DFT results

- BaAgAuSb2 (space group I-4m2): r²SCAN+rVV10 number of 5p electrons per barium atom in filled states 6.0, EF-referenced center of mass of the occupied Ba 5p partial DOS -14.37 eV, number of 4d electrons per silver atom in filled states 9.9, EF-referenced center of mass of the occupied Ag 4d partial DOS -5.43 eV, number of 5d electrons per gold atom in filled states 9.8, EF-referenced center of mass of the occupied Au 5d partial DOS -5.08 eV
- CsK2AgO (space group P4/mmm, tetragonal): r²SCAN+rVV10 shifted to the HSE06 gap calculated absorption onset energy minus bandgap 0.50 eV, photon energy at which the direct absorption coefficient reaches 10 μm⁻¹ 2.83 eV, optical absorption coefficient for vertical transitions at a wavelength of 589 nm 6.6 per μm, photovoltaic efficiency limit of a 0.5 μm film from direct optical transitions 21.3 %
- C8H10O4 (space group P-1, triclinic): r²SCAN+rVV10 average electron effective mass 2.00 m_0
- Ti4NiRu (space group P4/mmm, tetragonal): r2SCAN meta-GGA shortest Ti–Ni distance 2.62 Å, shortest Ti–Ru distance 2.64 Å
- SrAg2GeTe4 (space group I222): r²SCAN+rVV10 percentage of solar radiation absorbed by an opaque slab 68 %, visible light transmission (VLT) through a 10 nm film 40 %, energy width ΔE of the hyperbolic window 0.00 eV, average imaginary part of the interband relative permittivity (800–2500 nm) 1.7
- LiAlP4O12 (space group Pbcn): r2SCAN meta-GGA bulk modulus divided by modulus of rigidity 1.42, longitudinal sound velocity vL 6.26 km s⁻¹, shear-wave speed cs 3.78 km s⁻¹, mean acoustic wave velocity 4.18 km s⁻¹, Debye temperature (ΘD) 532 K, minimum lattice thermal conductivity κ_min 1.4 W m⁻¹ K⁻¹
- cubic antiperovskite Ba3SbN: r²SCAN+rVV10 volume per atom 32.9 Å3/atom
- W6Mo5Cr (space group P-1, triclinic): r2SCAN meta-GGA calculated electronic band gap Eg with SOC included 0.00 eV